Relaxed structures from a DFT study of these cases:
- an O vacancy with added H and F near the interface of orthorhombic Hf0.5Zr0.5O2(100) on amorphous SiO2
- an O vacancy near the interface of orthorhombic Hf0.5Zr0.5O2(100) on amorphous SiO2

They can include metastable forms and reference structures, such as a clean host or a free molecule. Learned potentials proposed many of the starting structures, and made any amorphous part.

A periodic cell (FHHf25O173Si37Zr25), relaxed in HSE06:
262
Lattice="11.3069 0 0 0.0483 11.343 0 0 0 25.8547" pbc="T T T"
O 11.19 10.261 0.043
O 6.738 1.078 0.146
O 2.872 6.008 0.136
O 4.948 7.665 0.24
O 9.31 1.894 0.265
O 0.344 6.789 0.293
O 7.265 8.861 0.255
O 4.907 4.157 0.375
O 2.44 10.931 0.359
Zr 2.404 1.839 0.947
Zr 9.109 4.13 0.935
Hf 1.091 4.982 0.934
Hf 3.555 9.314 1.054
Zr 11.288 8.596 1.188
Hf 5.911 2.798 1.331
Zr 4.64 5.85 1.282
Zr 6.829 10.711 1.262
Hf 10.455 0.611 1.424
Hf 8.223 7.408 1.391
O 8.784 10.762 1.734
O 4.24 1.637 1.762
O 10.901 3.733 1.832
O 6.58 6.224 1.857
O 1.853 8.472 1.869
O 0.922 1.11 2.444
O 7.677 3.345 2.402
O 2.007 3.428 2.417
O 5.317 10.109 2.387
O 9.898 7.945 2.547
O 3.189 5.61 2.635
O 8.874 5.629 2.584
O 6.473 1.043 2.713
O 4.141 7.944 2.664
O 11.023 10.244 2.677
O 0.693 6.178 2.922
O 5.282 4.077 2.97
O 7.484 8.703 2.951
O 3.01 10.77 3
O 9.788 1.652 3.082
Zr 4.592 0.534 3.592
Zr 0.249 2.873 3.601
Zr 7.047 5.142 3.636
Zr 2.406 7.348 3.605
Zr 9.259 9.712 3.709
Hf 7.947 1.834 3.991
Hf 3.42 4.108 3.996
Hf 10.295 6.323 4.01
Hf 5.647 8.613 3.95
Hf 1.254 10.904 3.964
O 3.496 2.022 4.421
O 10.344 4.27 4.511
O 5.841 6.56 4.468
O 1.26 8.825 4.491
O 8.103 11.129 4.499
O 0.509 1.309 5.01
O 7.3 3.584 5.029
O 9.568 8.121 5.042
O 5.065 10.368 4.999
O 2.751 5.846 5.102
O 1.673 3.586 5.203
O 8.471 5.85 5.232
O 6.192 1.321 5.286
O 3.965 8.097 5.271
O 10.72 10.404 5.253
O 9.174 2.056 5.727
O 4.692 4.3 5.683
O 0.183 6.572 5.7
O 6.971 8.852 5.652
O 2.481 11.123 5.683
Zr 2.316 1.834 6.248
Zr 9.108 4.107 6.289
Zr 4.57 6.365 6.274
Zr 0.067 8.666 6.257
Zr 6.849 10.922 6.258
Hf 10.365 0.659 6.587
Hf 5.877 2.906 6.613
Hf 1.359 5.178 6.644
Hf 8.103 7.462 6.589
Hf 3.646 9.709 6.592
O 4.149 1.787 7.103
O 6.41 6.287 7.129
O 1.915 8.582 7.106
O 8.676 10.872 7.135
O 10.925 4.057 7.181
O 0.83 1.181 7.578
O 9.878 8.003 7.621
O 5.402 10.27 7.611
O 7.631 3.478 7.693
O 3.145 5.699 7.671
O 11.032 10.271 7.822
O 6.527 1.206 7.907
O 1.976 3.45 7.871
O 8.759 5.731 7.874
O 4.251 8.036 7.904
O 0.755 6.343 8.337
O 7.497 8.613 8.325
O 3.056 10.832 8.321
O 9.776 1.819 8.383
O 5.276 3.992 8.385
Zr 4.742 0.657 8.894
Zr 0.2 2.894 8.917
Zr 6.928 5.264 8.929
Zr 2.473 7.521 8.869
Zr 9.198 9.801 8.869
Hf 1.227 10.922 9.141
Hf 10.186 6.514 9.17
Hf 7.918 1.954 9.305
Hf 3.462 4.045 9.264
Hf 5.691 8.731 9.318
O 1.207 8.865 9.646
O 3.447 1.947 9.737
O 5.694 6.658 9.736
O 8.228 11.306 9.889
O 10.563 4.489 9.954
O 0.636 1.299 10.123
O 2.729 5.877 10.199
O 9.548 8.23 10.211
O 5.172 10.514 10.212
O 7.338 3.735 10.38
O 8.459 5.979 10.423
O 10.684 10.484 10.36
O 1.711 3.533 10.525
O 6.188 1.493 10.555
O 3.894 8.253 10.664
O 4.637 4.407 11.003
O 11.318 6.727 10.985
O 6.996 8.977 10.99
O 9.253 2.284 11.058
O 2.277 10.937 11.059
Hf 1.15 5.226 11.433
Zr 0.075 8.789 11.428
Zr 2.317 1.605 11.549
Zr 9.056 4.291 11.519
Zr 4.397 6.442 11.505
Zr 6.726 11.005 11.646
Hf 10.058 0.528 11.687
H 4.034 2.342 11.85
Hf 8.175 7.563 11.867
Hf 5.819 3.035 12.033
O 6.371 6.313 12.158
O 1.723 8.474 12.33
Hf 3.261 9.695 12.408
O 11.016 4.135 12.548
O 8.455 11.262 12.512
F 0.41 1.466 12.56
O 2.439 5.948 12.834
O 9.836 8.273 12.861
O 8.826 5.797 13.01
O 10.906 10.435 12.989
O 3.335 0.574 13.097
O 5.965 1.22 13.067
O 5.237 10.266 13.118
O 7.588 3.734 13.178
O 2.032 3.321 13.376
O 4.554 7.411 13.377
Si 6.103 7.049 13.643
O 7.238 8.157 13.594
O 4.748 3.513 13.667
Si 4.792 0.37 13.816
Si 0.499 3.771 13.915
Si 10.258 9.354 14.02
Si 7.904 5.044 14.149
Si 3.367 3.545 14.418
O 2.749 9.724 14.353
Si 2.182 5.999 14.481
O 0.738 5.21 14.622
O 11.086 2.635 14.742
O 6.568 5.845 14.651
O 0.208 8.778 14.831
O 3.241 4.982 15.133
O 9.101 9.618 15.118
O 2.233 7.337 15.321
Si 1.764 8.889 15.279
O 4.81 0.601 15.436
O 3.002 2.395 15.498
O 8.825 4.916 15.479
O 0.328 0.296 15.97
Si 11.09 1.802 16.123
Si 4.189 1.776 16.397
O 9.46 7.352 16.444
O 9.539 1.676 16.537
O 5.186 3.05 16.588
Si 9.122 8.939 16.606
Si 9.415 5.764 16.748
O 1.643 9.526 16.786
O 0.596 2.701 17.199
O 10.821 5.077 17.163
Si 0.424 10.52 17.167
O 7.699 9.118 17.405
O 10.324 9.715 17.383
O 7.569 3.045 17.48
Si 6.087 3.51 17.841
O 3.696 1.364 17.892
Si 8.809 2.139 17.893
Si 11.159 3.81 18.121
O 8.585 5.547 18.096
O 6.072 5.087 18.225
O 0.59 0.076 18.505
O 8.314 0.828 18.671
O 9.858 3.046 18.736
Si 7.039 8.885 18.891
Si 7.321 5.782 19.032
O 5.59 2.655 19.115
O 5.436 9.032 19.204
O 0.775 4.274 19.335
O 7.287 7.355 19.292
Si 4.248 1.8 19.374
O 1.311 6.859 19.672
O 0.677 9.368 19.926
O 7.766 9.92 19.894
Si 0.3 10.916 20.005
Si 8.535 11.325 20.028
O 4.646 0.469 20.166
O 3.309 2.646 20.404
Si 1.21 5.404 20.372
O 10.063 11.051 20.362
O 7.495 5.06 20.46
Si 1.562 8.203 20.539
O 3.11 8.652 20.48
Si 4.708 8.757 20.646
O 2.675 5.095 20.939
O 1.046 0.399 21.122
O 7.93 0.882 21.221
O 5.107 4.335 21.235
Si 3.593 3.889 21.441
O 5.251 7.417 21.375
O 0.213 5.499 21.649
Si 4.68 0.124 21.75
Si 6.606 4.599 21.726
O 5.079 9.903 21.734
O 0.969 7.964 22.032
O 7.239 3.235 22.283
O 3.268 0.377 22.43
Si 7.233 1.638 22.426
Si 1.696 0.626 22.569
O 5.74 1.041 22.55
Si 0.436 6.63 22.8
O 6.522 5.741 22.873
Si 5.499 6.998 22.919
O 3.37 3.652 23.032
O 1.395 2.11 23.143
O 4.114 6.676 23.667
O 10.391 6.751 23.667
O 1.198 10.908 23.673
O 8.093 1.365 23.776
O 1.626 6.274 23.813
O 6.201 8.199 23.77
Si 2.495 2.838 24.128
Si 2.837 6.96 24.654
O 3.296 1.735 24.973
O 2.685 8.485 25.155
Si 7.936 1.905 25.266
Si 10.191 6.446 25.262
Si 5.886 8.683 25.259
Si 1.128 11.097 25.259
O 1.855 3.579 25.477
O 10.681 4.805 25.52
O 7.45 3.408 25.617
O 5.216 10.111 25.625
O 0.581 1.22 25.777
O 8.644 5.902 25.822
O 9.685 7.986 25.852

A periodic cell (FHHf25O173Si37Zr25, charge -1, net moment 1 μB), relaxed in HSE06:
262
Lattice="11.3069 0 0 0.0483 11.343 0 0 0 25.8547" pbc="T T T"
O 9.688 7.975 0.036
O 11.206 10.239 0.061
O 6.749 1.046 0.16
O 2.887 5.993 0.17
O 9.315 1.861 0.266
O 0.349 6.777 0.334
O 4.956 7.635 0.251
O 7.267 8.841 0.267
O 4.913 4.133 0.4
O 2.452 10.918 0.397
Zr 2.405 1.824 0.977
Zr 9.111 4.112 0.957
Hf 1.097 4.968 0.977
Hf 3.557 9.294 1.095
Zr 11.288 8.584 1.228
Zr 4.645 5.825 1.319
Zr 6.83 10.685 1.299
Hf 5.911 2.771 1.358
Hf 8.22 7.388 1.419
Hf 10.452 0.591 1.452
O 4.237 1.612 1.793
O 10.903 3.697 1.848
O 8.785 10.739 1.755
O 6.587 6.196 1.878
O 1.854 8.449 1.898
O 7.678 3.316 2.424
O 2.003 3.396 2.441
O 5.308 10.082 2.419
O 0.919 1.083 2.481
O 8.879 5.599 2.59
O 9.895 7.921 2.579
O 6.466 1.015 2.738
O 3.18 5.575 2.656
O 4.143 7.906 2.675
O 11.017 10.224 2.703
O 0.69 6.139 2.94
O 5.279 4.047 2.988
O 7.475 8.687 2.963
O 3.003 10.736 3.043
O 9.78 1.621 3.106
Zr 4.586 0.505 3.634
Zr 0.242 2.84 3.632
Zr 2.411 7.318 3.637
Zr 7.048 5.108 3.662
Zr 9.257 9.686 3.748
Hf 7.938 1.799 4.031
Hf 3.413 4.07 4.023
Hf 10.291 6.291 4.033
Hf 5.64 8.585 3.982
Hf 1.243 10.875 4.008
O 3.489 1.983 4.464
O 10.329 4.232 4.524
O 5.826 6.527 4.473
O 1.243 8.79 4.506
O 8.084 11.092 4.529
O 5.047 10.336 5.035
O 0.494 1.282 5.065
O 7.286 3.547 5.053
O 2.744 5.807 5.118
O 9.558 8.086 5.065
O 1.663 3.547 5.212
O 8.465 5.811 5.224
O 6.178 1.281 5.322
O 3.943 8.067 5.271
O 10.706 10.372 5.283
O 4.677 4.256 5.699
O 0.174 6.527 5.713
O 6.958 8.816 5.666
O 2.45 11.084 5.729
O 9.16 2.009 5.752
Zr 2.281 1.803 6.303
Zr 9.098 4.066 6.312
Zr 4.557 6.335 6.297
Zr 0.066 8.626 6.289
Zr 6.828 10.881 6.303
Hf 8.103 7.415 6.602
Hf 3.616 9.668 6.633
Hf 10.352 0.627 6.654
Hf 5.835 2.868 6.66
Hf 1.346 5.126 6.664
O 6.407 6.241 7.109
O 1.908 8.524 7.12
O 4.118 1.727 7.156
O 10.926 3.978 7.173
O 8.662 10.827 7.178
O 9.881 7.948 7.644
O 5.378 10.216 7.646
O 0.819 1.137 7.676
O 7.609 3.424 7.709
O 3.126 5.655 7.684
O 8.75 5.686 7.843
O 11.036 10.216 7.837
O 1.976 3.389 7.878
O 4.244 7.966 7.875
O 6.484 1.143 7.957
O 0.739 6.257 8.341
O 7.502 8.563 8.316
O 9.742 1.75 8.404
O 5.237 3.961 8.392
O 3.025 10.802 8.374
Zr 6.923 5.212 8.926
Zr 2.479 7.421 8.9
Zr 9.226 9.708 8.874
Zr 4.689 0.644 8.962
Zr 0.181 2.87 8.974
Hf 10.193 6.391 9.2
Hf 1.197 10.856 9.243
Hf 7.887 1.933 9.325
Hf 3.404 4.04 9.335
Hf 5.68 8.682 9.288
O 5.686 6.595 9.684
O 1.198 8.769 9.65
O 10.272 4.331 9.804
O 3.49 1.986 9.89
O 8.288 11.268 9.971
O 9.577 8.131 10.227
O 5.125 10.45 10.23
O 0.494 1.228 10.277
O 2.733 5.836 10.253
O 7.268 3.711 10.405
O 8.408 5.949 10.416
O 10.675 10.338 10.353
O 1.579 3.594 10.489
O 6.14 1.444 10.6
O 3.881 8.196 10.562
O 6.967 8.917 10.937
O 4.632 4.288 11.04
O 11.308 6.531 11.016
O 9.062 2.187 11.058
O 2.248 10.829 11.117
Zr 0.118 8.65 11.444
Zr 9.052 4.239 11.505
Zr 4.434 6.399 11.464
Hf 9.781 0.356 11.614
Zr 2.154 1.653 11.567
Zr 6.643 10.942 11.651
Hf 8.218 7.552 11.842
Hf 1.206 5.201 11.874
Hf 5.898 3.05 12.117
O 6.376 6.346 12.159
O 1.796 8.278 12.309
Hf 3.315 9.546 12.306
O 10.917 3.842 12.437
O 8.365 10.896 12.547
O 2.956 5.853 12.82
O 9.876 8.243 12.872
O 10.943 10.419 12.908
O 3.558 1.054 12.958
O 8.81 5.798 12.987
H 0.945 1.185 13.093
O 6.142 1.26 13.127
O 5.158 10.397 13.095
O 1.968 3.332 13.153
O 7.481 3.808 13.219
O 4.62 7.712 13.206
F 10.121 1.658 13.266
Si 0.297 2.606 13.308
O 7.29 8.243 13.544
O 4.592 3.49 13.596
Si 6.104 7.2 13.578
Si 4.829 0.532 13.785
O 0.745 5.864 13.757
Si 10.307 9.369 13.986
Si 7.845 5.147 14.142
O 2.704 9.891 14.19
Si 3.163 3.543 14.324
Si 2.216 6.14 14.311
O 6.511 5.991 14.622
O 0.275 8.821 14.799
O 0.176 2.783 14.895
O 2.869 4.91 15.141
O 9.181 9.643 15.12
O 2.456 7.46 15.189
Si 1.846 8.966 15.174
O 4.818 0.7 15.415
O 2.921 2.388 15.441
O 8.729 4.999 15.488
O 0.389 0.345 16.022
Si 11.216 1.876 16.178
Si 4.143 1.872 16.344
O 9.537 7.379 16.442
O 9.62 1.802 16.486
O 5.108 3.175 16.551
Si 9.215 8.966 16.603
Si 9.436 5.791 16.722
O 1.758 9.562 16.704
O 10.831 5.043 17.078
Si 0.537 10.524 17.156
O 0.633 2.67 17.392
O 7.533 3.078 17.359
O 7.788 9.146 17.41
O 10.432 9.721 17.383
Si 8.797 2.214 17.805
Si 6.073 3.583 17.774
O 3.691 1.44 17.854
Si 11.132 3.847 18.143
O 8.645 5.605 18.107
O 6.119 5.158 18.18
O 0.828 11.333 18.534
O 8.28 0.901 18.582
O 9.781 3.13 18.718
Si 7.091 8.932 18.882
Si 7.359 5.831 19.015
O 5.586 2.739 19.064
O 5.478 9.063 19.186
Si 4.254 1.865 19.328
O 7.331 7.404 19.309
O 0.688 4.368 19.375
O 1.339 6.912 19.725
O 7.794 10.003 19.869
Si 8.492 0.086 19.953
Si 0.328 10.936 20.013
O 4.664 0.533 20.122
O 0.58 9.362 20.081
O 10.086 11.207 20.232
O 3.316 2.683 20.387
O 7.488 5.094 20.441
Si 1.195 5.455 20.411
O 3.111 8.757 20.451
Si 1.583 8.248 20.604
Si 4.719 8.814 20.619
O 2.652 5.101 20.974
O 1.037 0.413 21.161
O 7.955 0.971 21.172
O 5.102 4.364 21.243
O 5.21 7.466 21.372
Si 3.59 3.902 21.453
Si 4.697 0.182 21.704
Si 6.606 4.642 21.712
O 0.201 5.553 21.688
O 5.114 9.965 21.692
O 1.087 7.963 22.124
O 7.257 3.292 22.287
O 3.29 0.411 22.406
Si 7.253 1.692 22.401
O 5.757 1.099 22.504
Si 1.716 0.635 22.593
O 6.521 5.796 22.847
Si 0.469 6.646 22.859
Si 5.477 7.035 22.912
O 3.381 3.641 23.044
O 1.405 2.111 23.176
O 4.106 6.678 23.669
O 10.417 6.781 23.712
O 1.248 10.906 23.701
O 8.083 1.387 23.764
O 6.17 8.234 23.771
O 1.634 6.228 23.876
Si 2.512 2.836 24.158
Si 2.849 6.944 24.69
O 3.308 1.726 24.997
O 2.69 8.469 25.185
Si 7.935 1.884 25.275
Si 10.2 6.439 25.3
Si 5.88 8.672 25.282
Si 1.146 11.081 25.289
O 1.868 3.57 25.507
O 10.688 4.796 25.548
O 7.453 3.385 25.64
O 5.21 10.094 25.667
O 0.591 1.202 25.806
O 8.649 5.889 25.837

A periodic cell (FHHf25O173Si37Zr25, charge -2), relaxed in HSE06:
262
Lattice="11.3069 0 0 0.0483 11.343 0 0 0 25.8547" pbc="T T T"
O 9.687 7.959 0.032
O 11.21 10.221 0.058
O 6.744 1.032 0.157
O 9.311 1.84 0.248
O 2.886 5.984 0.156
O 0.354 6.768 0.322
O 4.952 7.625 0.254
O 7.264 8.832 0.267
O 4.912 4.127 0.393
O 2.453 10.913 0.396
Zr 2.398 1.814 0.979
Zr 9.107 4.099 0.96
Hf 1.099 4.963 0.993
Hf 3.554 9.295 1.12
Zr 11.285 8.569 1.232
Zr 4.639 5.815 1.322
Zr 6.828 10.676 1.308
Hf 5.903 2.761 1.356
Hf 8.215 7.374 1.419
Hf 10.447 0.578 1.453
O 8.783 10.727 1.749
O 4.231 1.6 1.787
O 10.9 3.682 1.843
O 6.582 6.183 1.872
O 1.85 8.435 1.896
O 7.67 3.302 2.417
O 1.995 3.379 2.439
O 5.305 10.064 2.422
O 0.917 1.066 2.474
O 3.158 5.557 2.641
O 8.873 5.586 2.587
O 9.889 7.907 2.578
O 6.457 1.003 2.734
O 4.136 7.888 2.682
O 11.01 10.211 2.703
O 0.678 6.128 2.93
O 5.269 4.041 2.978
O 7.472 8.673 2.959
O 3 10.715 3.031
O 9.771 1.611 3.095
Zr 4.583 0.491 3.643
Zr 0.233 2.825 3.639
Zr 2.405 7.304 3.65
Zr 7.043 5.095 3.667
Zr 9.254 9.669 3.76
Hf 7.931 1.786 4.036
Hf 3.406 4.057 4.025
Hf 10.283 6.276 4.041
Hf 5.639 8.568 3.993
Hf 1.241 10.858 4.012
O 3.483 1.971 4.451
O 10.323 4.218 4.519
O 5.821 6.51 4.467
O 1.243 8.776 4.505
O 8.079 11.079 4.519
O 7.276 3.533 5.046
O 5.042 10.322 5.032
O 0.487 1.264 5.051
O 2.736 5.791 5.109
O 9.552 8.07 5.066
O 1.656 3.533 5.211
O 8.461 5.795 5.226
O 6.171 1.266 5.316
O 3.94 8.05 5.278
O 10.71 10.352 5.286
O 9.156 1.995 5.742
O 4.667 4.241 5.693
O 0.176 6.517 5.705
O 6.957 8.799 5.661
O 2.454 11.069 5.72
Zr 2.272 1.79 6.312
Zr 9.082 4.051 6.325
Zr 4.546 6.316 6.312
Zr 0.059 8.611 6.309
Zr 6.821 10.869 6.315
Hf 8.097 7.401 6.619
Hf 3.61 9.653 6.646
Hf 10.343 0.612 6.662
Hf 5.817 2.848 6.672
Hf 1.334 5.112 6.674
O 4.106 1.709 7.15
O 6.395 6.23 7.11
O 1.897 8.515 7.131
O 10.911 3.975 7.169
O 8.664 10.795 7.159
O 9.879 7.93 7.646
O 5.377 10.191 7.635
O 0.815 1.12 7.651
O 7.59 3.413 7.703
O 3.108 5.647 7.676
O 8.732 5.672 7.85
O 6.472 1.135 7.948
O 1.954 3.381 7.883
O 4.23 7.947 7.883
O 11.037 10.207 7.857
O 0.723 6.249 8.342
O 7.498 8.545 8.312
O 9.728 1.739 8.384
O 5.207 3.946 8.392
O 3.03 10.783 8.379
Zr 6.906 5.186 8.947
Zr 2.477 7.387 8.923
Zr 9.221 9.703 8.896
Zr 4.685 0.638 8.999
Zr 0.158 2.855 8.988
Hf 10.182 6.357 9.221
Hf 7.878 1.917 9.342
Hf 5.677 8.656 9.289
Hf 1.218 10.839 9.258
Hf 3.38 3.987 9.365
O 5.659 6.561 9.688
O 1.233 8.765 9.685
O 10.23 4.316 9.802
O 3.471 1.974 9.88
O 8.268 11.255 9.905
O 0.504 1.187 10.216
O 9.572 8.114 10.232
O 5.154 10.418 10.209
O 2.713 5.798 10.262
O 7.24 3.68 10.398
O 8.377 5.948 10.433
O 10.693 10.313 10.375
O 1.505 3.557 10.509
O 6.138 1.398 10.594
O 3.865 8.161 10.579
O 6.976 8.896 10.914
O 11.305 6.51 11.024
O 9.089 2.175 11.052
O 4.598 4.266 11.063
O 2.321 10.877 11.186
Zr 8.98 4.235 11.533
Zr 4.409 6.363 11.484
Zr 0.103 8.615 11.452
Hf 9.924 0.405 11.64
Zr 6.721 10.927 11.615
Zr 2.08 1.643 11.696
Hf 1.169 5.14 11.946
Hf 8.221 7.569 11.861
Hf 5.76 2.974 12.198
O 6.351 6.405 12.165
Hf 3.319 9.492 12.345
O 1.756 8.297 12.364
O 8.475 10.8 12.424
O 10.791 3.886 12.513
O 4.04 1.508 12.685
O 2.908 5.934 12.842
O 9.883 8.266 12.899
O 10.998 10.45 12.947
O 2.111 3.421 13.039
O 8.764 5.837 13.008
O 5.097 10.502 13.031
O 6.423 1.216 13.195
Si 0.059 2.446 13.196
O 7.422 3.846 13.208
O 4.597 7.77 13.213
H 1.659 0.999 13.386
F 9.845 1.626 13.448
O 7.26 8.318 13.532
Si 6.085 7.262 13.577
Si 4.983 0.645 13.712
O 4.699 3.725 13.73
O 0.695 5.899 13.789
Si 10.317 9.409 13.996
Si 7.786 5.171 14.142
O 2.731 9.896 14.229
Si 3.184 3.636 14.285
Si 2.164 6.185 14.339
O 6.49 6.068 14.635
O 0.21 2.732 14.785
O 0.261 8.867 14.854
O 9.171 9.677 15.119
O 2.808 4.954 15.16
O 2.42 7.491 15.236
Si 1.838 9.006 15.212
O 4.833 0.77 15.337
O 2.957 2.448 15.382
O 8.668 5.011 15.499
O 0.369 0.35 16.02
Si 11.24 1.9 16.106
Si 4.16 1.926 16.29
O 9.644 1.859 16.449
O 9.505 7.394 16.432
O 5.147 3.2 16.555
Si 9.198 8.984 16.591
Si 9.413 5.804 16.704
O 1.747 9.601 16.749
O 10.822 5.07 17.038
Si 0.503 10.55 17.166
O 0.669 2.717 17.303
O 7.562 3.078 17.407
O 7.766 9.161 17.397
O 10.405 9.731 17.396
O 3.701 1.47 17.802
Si 8.852 2.226 17.794
Si 6.098 3.585 17.789
Si 11.168 3.871 18.085
O 8.665 5.618 18.119
O 6.137 5.159 18.203
O 0.698 0.047 18.542
O 8.38 0.891 18.567
O 9.844 3.138 18.701
Si 7.079 8.942 18.868
Si 7.378 5.844 19.024
O 5.593 2.73 19.067
O 5.464 9.052 19.174
Si 4.245 1.87 19.291
O 0.732 4.391 19.317
O 7.343 7.421 19.308
O 1.357 6.921 19.714
O 7.756 10.031 19.854
Si 8.5 0.087 19.952
O 0.621 9.379 20.041
Si 0.309 10.943 20.024
O 4.62 0.523 20.082
O 10.066 11.137 20.317
O 3.32 2.692 20.363
Si 1.211 5.458 20.386
O 7.502 5.119 20.459
O 3.12 8.751 20.479
Si 1.587 8.253 20.598
Si 4.728 8.815 20.619
O 2.662 5.104 20.966
O 7.946 1.008 21.14
O 1.024 0.424 21.166
O 5.109 4.366 21.242
Si 3.596 3.9 21.442
O 5.23 7.475 21.375
Si 4.684 0.193 21.669
Si 6.61 4.655 21.718
O 0.209 5.55 21.661
O 5.129 9.982 21.672
O 1.048 7.973 22.105
O 7.265 3.307 22.293
O 3.283 0.407 22.389
Si 7.244 1.706 22.383
O 5.739 1.13 22.451
Si 1.712 0.635 22.595
Si 0.462 6.64 22.842
O 6.518 5.801 22.858
Si 5.477 7.043 22.919
O 3.379 3.631 23.031
O 1.402 2.111 23.178
O 8.056 1.374 23.75
O 4.101 6.685 23.662
O 10.412 6.755 23.702
O 1.251 10.901 23.7
O 6.165 8.243 23.776
O 1.637 6.24 23.852
Si 2.513 2.833 24.159
Si 2.845 6.948 24.689
O 3.308 1.72 24.991
O 2.687 8.47 25.186
Si 7.927 1.869 25.268
Si 10.201 6.424 25.297
Si 5.873 8.668 25.292
Si 1.147 11.069 25.291
O 1.87 3.565 25.507
O 7.451 3.371 25.633
O 10.69 4.786 25.551
O 5.204 10.088 25.678
O 0.587 1.19 25.8
O 8.648 5.874 25.832
